DFT results

| formula | case | theory | remark | result |
|---|---|---|---|---|
| polar Pca2₁ ZrO<sub>2</sub> with cation-site fractions of 3.12% Al and 3.12% Ta | stress-free, one quasi-random Zr30AlTaO64 cell, uniform polarization reversal through the tetragonal structure | r2SCAN meta-GGA | not checked against measurements | switching barrier E<sub>b</sub> 29.2 meV per formula unit; relative energy of the reversed state (initial state = 0, dopants not redistributed) 0.0 meV per formula unit; spontaneous polarization P<sub>s</sub> (half the switched charge along c) 48.5 μC cm⁻² |
| Ca and Si co-doped wurtzite GaN (25% and 25% of cation sites, respectively) | stress-free, one quasi-random Ga24Ca12Si12N48 cell, lowest unconstrained path found for polarization reversal in 48 formula units | DFT (PBEsol) | not checked against measurements | switching barrier E<sub>b</sub> 54.3 meV per formula unit |
| polar orthorhombic (Pca21) Hf0.5Zr0.5O2 | (111) film at +2% biaxial strain, one quasi-random Hf16Zr16O64 cell, uniform polarization reversal with the polar and spacer layers swapping roles | DFT (PBEsol) | not checked against measurements; another path to the same state is lower | switching barrier E<sub>b</sub> 70.7 meV per formula unit |
| wurtzite Al0.75Sc0.25N with La on 12.5% of the cation sites | stress-free, one quasi-random Al30Sc12La6N48 cell, uniform polarization reversal through the layered hexagonal structure | r2SCAN meta-GGA | not checked against measurements | switching barrier E<sub>b</sub> 176.2 meV per formula unit; relative energy of the reversed state (initial state = 0, dopants not redistributed) 16.5 meV per formula unit; spontaneous polarization P<sub>s</sub> (half the switched charge along c) 107.0 μC cm⁻² |
| Hf<sub>0.5</sub>Zr<sub>0.5</sub>O<sub>2</sub> (polar orthorhombic, No. 29) doped with V on 6.25% of cation sites and N on 3.12% of anion sites | stress-free, one quasi-random Hf15Zr15V2O62N2 cell, uniform polarization reversal with the polar and spacer layers swapping roles | DFT (PBEsol) | not checked against measurements; another path to the same state is lower | switching barrier E<sub>b</sub> 68.9 meV per formula unit |
| polar orthorhombic (Pca21) ZrO2 with Ti on 6.25% of the cation sites | stress-free, one quasi-random Zr30Ti2O64 cell, uniform polarization reversal with oxygen crossing the cation planes, through Pbcm | r2SCAN meta-GGA | not checked against measurements | switching barrier E<sub>b</sub> 131.1 meV per formula unit; relative energy of the reversed state (initial state = 0, dopants not redistributed) 0.1 meV per formula unit; spontaneous polarization P<sub>s</sub> (half the switched charge along c) 71.0 μC cm⁻² |
| wurtzite AlN with Sc on 33.3% of the cation sites, with the dopants confined to every second basal plane | stress-free, Al32Sc16N48 cell, lowest unconstrained path found for polarization reversal in 48 formula units | DFT-LDA | not checked against measurements | switching barrier E<sub>b</sub> 74.1 meV per formula unit |
| wurtzite AlN doped with 16.7% B on the cation sites | (0001) film at +1% biaxial strain, one quasi-random Al40B8N48 cell, uniform polarization reversal through the layered hexagonal structure | r2SCAN meta-GGA | not checked against measurements | switching barrier E<sub>b</sub> 324.2 meV per formula unit; relative energy of the reversed state (initial state = 0, dopants not redistributed) 1.6 meV per formula unit |
| wurtzite GaN doped with 16.7% Gd on the cation sites | (0001) film at -2% biaxial strain, one quasi-random Ga40Gd8N48 cell, lowest unconstrained path found for polarization reversal in 48 formula units | DFT (PBEsol) | not checked against measurements | switching barrier E<sub>b</sub> 90.9 meV per formula unit |
| wurtzite AlN with Zn on 4.17% of the cation sites and Si on 4.17% of the cation sites | stress-free, one quasi-random Al44Zn2Si2N48 cell, lowest unconstrained path found for polarization reversal in 48 formula units | DFT-LDA | not checked against measurements | switching barrier E<sub>b</sub> 93.6 meV per formula unit |
| wurtzite Al0.67Sc0.33N with La on 16.7% of the cation sites | (0001) film at -2% biaxial strain, one quasi-random Al24Sc16La8N48 cell, lowest unconstrained path found for polarization reversal in 48 formula units | HSE06 on r²SCAN+rVV10 geometries | not checked against measurements | switching barrier E<sub>b</sub> 31.4 meV per formula unit |
| Mg and Sn co-doped wurtzite AlN (12.5% and 12.5% of cation sites, respectively) | stress-free, one quasi-random Al36Mg6Sn6N48 cell, uniform polarization reversal through the layered hexagonal structure | DFT (PBEsol) | not checked against measurements | switching barrier E<sub>b</sub> 188.5 meV per formula unit; relative energy of the reversed state (initial state = 0, dopants not redistributed) -6.1 meV per formula unit; spontaneous polarization P<sub>s</sub> (half the switched charge along c) 126.8 μC cm⁻² |
| Sr and Sn co-doped wurtzite AlN (4.17% and 4.17% of cation sites, respectively) | stress-free, one quasi-random Al44Sr2Sn2N48 cell, lowest unconstrained path found for polarization reversal in 48 formula units | HSE06 on r²SCAN+rVV10 geometries | not checked against measurements | switching barrier E<sub>b</sub> 80.7 meV per formula unit |
| polar orthorhombic ZrO<sub>2</sub> doped with 6.25% Sc (cation-site basis) with both compensating (1.56%) and uncompensated (1.56%) vacancies on the O sites | stress-free, one quasi-random Zr30Sc2O62 cell, lowest unconstrained path found for polarization reversal in 32 formula units | DFT-LDA | not checked against measurements; a path that begins at a vacancy wasn't tried | switching barrier E<sub>b</sub> 30.2 meV per formula unit |
| Pca2_1 Hf<sub>0.5</sub>Zr<sub>0.5</sub>O<sub>2</sub>:(Y,Ce) with 6.25% Y and 3.12% Ce on the cation sublattice and 1.56% charge-compensating V_O on the O sublattice | stress-free, one quasi-random Zr15Hf14Y2CeO63 cell, uniform polarization reversal through the tetragonal structure | r²SCAN+rVV10 | not checked against measurements | switching barrier E<sub>b</sub> 46.9 meV per formula unit; relative energy of the reversed state (initial state = 0, dopants not redistributed) 26.3 meV per formula unit; spontaneous polarization P<sub>s</sub> (half the switched charge along c) 46.7 μC cm⁻² |
| magnesium-doped Hf<sub>0.5</sub>Zr<sub>0.5</sub>O<sub>2</sub> in the polar Pca2_1 phase, Mg on 3.12% of cation sites with compensating V_O on 1.56% of O sites | (111) film at -3% biaxial strain, one quasi-random Zr16Hf15MgO63 cell, lowest unconstrained path found for polarization reversal in 32 formula units | HSE06 on r²SCAN+rVV10 geometries | not checked against measurements; the path passes a structure below both polar states | switching barrier E<sub>b</sub> 13.8 meV per formula unit |
| wurtzite GaN with charge-compensating vacancies on 4.17% of cation sites and 4.17% of N sites | stress-free, Ga46N46 cell, uniform polarization reversal through the layered hexagonal structure | r²SCAN+rVV10 | not checked against measurements | switching barrier E<sub>b</sub> 369.4 meV per formula unit; relative energy of the reversed state (initial state = 0, dopants not redistributed) 0.1 meV per formula unit |
| wurtzite Zn<sub>0.67</sub>Mg<sub>0.33</sub>O doped with Ge (2.08% of cation sites), charge-compensated by cation vacancies (2.08% of cation sites) | stress-free, one quasi-random Zn30Mg16GeO48 cell, uniform polarization reversal through the layered hexagonal structure | r²SCAN+rVV10 | not checked against measurements | switching barrier E<sub>b</sub> 37.0 meV per formula unit; relative energy of the reversed state (initial state = 0, dopants not redistributed) 4.1 meV per formula unit; spontaneous polarization P<sub>s</sub> (half the switched charge along c) 80.6 μC cm⁻² |
| polar orthorhombic HfO<sub>2</sub> (Pca21) with clustered Ce dopants on 12.5% of the cation sites | stress-free, Hf28Ce4O64 cell, uniform polarization reversal with the polar and spacer layers swapping roles | DFT (PBEsol) | not checked against measurements; another path to the same state is lower | switching barrier E<sub>b</sub> 75.8 meV per formula unit |
| wurtzite GaN with Zn on 25% of the cation sites and Zr on 25% of the cation sites | stress-free, one quasi-random Ga24Zn12Zr12N48 cell, uniform polarization reversal through the layered hexagonal structure | DFT (PBEsol) | not checked against measurements | switching barrier E<sub>b</sub> 175.3 meV per formula unit; relative energy of the reversed state (initial state = 0, dopants not redistributed) -2.5 meV per formula unit; spontaneous polarization P<sub>s</sub> (half the switched charge along c) 111.7 μC cm⁻² |
| polar orthorhombic (Pca21) Hf0.5Zr0.5O2 with Gd on 6.25% of the cation sites and compensating vacancies on 1.56% of the O sites | (001) film at 0% biaxial strain, one quasi-random Hf15Zr15Gd2O63 cell, uniform polarization reversal with the polar and spacer layers swapping roles | r²SCAN+rVV10 | not checked against measurements | switching barrier E<sub>b</sub> 50.6 meV per formula unit; relative energy of the reversed state (initial state = 0, dopants not redistributed) 19.5 meV per formula unit; spontaneous polarization P<sub>s</sub> (half the switched charge along c) 48.5 μC cm⁻² |
| Mg and Ta co-doped wurtzite AlN (16.7% and 8.33% of cation sites, respectively) | (0001) film at +2% biaxial strain, one quasi-random Al36Mg8Ta4N48 cell, uniform polarization reversal through the layered hexagonal structure | HSE06 on r²SCAN+rVV10 geometries | not checked against measurements | switching barrier E<sub>b</sub> 184.0 meV per formula unit |
| polar orthorhombic (Pca21) ZrO2 with Ta on 12.5% of the cation sites and N on 6.25% of the anion sites | stress-free, one quasi-random Zr28Ta4O60N4 cell, uniform polarization reversal with the polar and spacer layers swapping roles | HSE06 on r²SCAN+rVV10 geometries | not checked against measurements; the band's highest image may be no saddle; may be too low, as this method's own top may lie elsewhere; another path to the same state is lower | switching barrier E<sub>b</sub> 43.5 meV per formula unit |
| polar Pca2₁ Hf<sub>0.5</sub>Zr<sub>0.5</sub>O<sub>2</sub> with cation-site fractions of 3.12% Sc and 3.12% Ta | stress-free, one quasi-random Hf15Zr15ScTaO64 cell, lowest unconstrained path found for polarization reversal in 32 formula units | HSE06 on r²SCAN+rVV10 geometries | not checked against measurements | switching barrier E<sub>b</sub> 67.2 meV per formula unit |
| wurtzite AlN with La on 8.33% of the cation sites | (0001) film at 0% biaxial strain, one quasi-random Al44La4N48 cell, uniform polarization reversal through the layered hexagonal structure | DFT (PBEsol) | not checked against measurements | switching barrier E<sub>b</sub> 408.5 meV per formula unit; relative energy of the reversed state (initial state = 0, dopants not redistributed) 0.9 meV per formula unit; spontaneous polarization P<sub>s</sub> (half the switched charge along c) 126.1 μC cm⁻² |
| ytterbium-doped ZrO<sub>2</sub> in the polar Pca2_1 phase, Yb on 6.25% of cation sites with compensating V_O on 1.56% of O sites | stress-free, one quasi-random Zr30Yb2O63 cell, lowest unconstrained path found for polarization reversal in 32 formula units | DFT-LDA | not checked against measurements | switching barrier E<sub>b</sub> 21.5 meV per formula unit |
| polar orthorhombic (Pca21) HfO<sub>2</sub> with Ti on 3.12% of the cation sites | stress-free, one quasi-random Hf31TiO64 cell, uniform polarization reversal with oxygen crossing the cation planes, through Pbcm | DFT-LDA | not checked against measurements | switching barrier E<sub>b</sub> 158.6 meV per formula unit; relative energy of the reversed state (initial state = 0, dopants not redistributed) 0.1 meV per formula unit; spontaneous polarization P<sub>s</sub> (half the switched charge along c) 67.4 μC cm⁻² |
| polar Pca2₁ HfO<sub>2</sub> with cation-site fractions of 6.25% Al and 6.25% Nb | stress-free, one quasi-random Hf28Al2Nb2O64 cell, uniform polarization reversal through the tetragonal structure | r2SCAN meta-GGA | not checked against measurements; the tetragonal structure is distorted | switching barrier E<sub>b</sub> 42.3 meV per formula unit; relative energy of the reversed state (initial state = 0, dopants not redistributed) 3.4 meV per formula unit; spontaneous polarization P<sub>s</sub> (half the switched charge along c) 46.4 μC cm⁻² |
| polar orthorhombic (Pca21) HfO<sub>2</sub> with Ce on 6.25% of the cation sites | (111) film at +1% biaxial strain, one quasi-random Hf30Ce2O64 cell, uniform polarization reversal with the polar and spacer layers swapping roles | HSE06 on r²SCAN+rVV10 geometries | not checked against measurements; may be too low, as this method's own top may lie elsewhere; another path to the same state is lower | switching barrier E<sub>b</sub> 35.3 meV per formula unit |
| manganese-doped Hf<sub>0.5</sub>Zr<sub>0.5</sub>O<sub>2</sub> in the polar Pca2_1 phase, Mn on 3.12% of cation sites with compensating V_O on 1.56% of O sites | stress-free, one quasi-random Zr16Hf15MnO63 cell, uniform polarization reversal through the tetragonal structure | DFT-LDA | not checked against measurements | switching barrier E<sub>b</sub> 44.8 meV per formula unit; relative energy of the reversed state (initial state = 0, dopants not redistributed) 10.8 meV per formula unit; spontaneous polarization P<sub>s</sub> (half the switched charge along c) 52.4 μC cm⁻² |
| polar orthorhombic HfO<sub>2</sub> containing Si on 3.12% of cation sites and uncompensated V_O on 1.56% of O sites | stress-free, one quasi-random Hf31SiO63 cell, uniform polarization reversal with oxygen crossing the cation planes, through Pbcm | r²SCAN+rVV10 | not checked against measurements | switching barrier E<sub>b</sub> 172.6 meV per formula unit; relative energy of the reversed state (initial state = 0, dopants not redistributed) 7.6 meV per formula unit; spontaneous polarization P<sub>s</sub> (half the switched charge along c) 73.1 μC cm⁻² |
| wurtzite ZnO doped with 33.3% Mg on the cation sites | (0001) film at 0% biaxial strain, one quasi-random Zn32Mg16O48 cell, uniform polarization reversal through the layered hexagonal structure | DFT-LDA | not checked against measurements | switching barrier E<sub>b</sub> 211.2 meV per formula unit; relative energy of the reversed state (initial state = 0, dopants not redistributed) -0.1 meV per formula unit |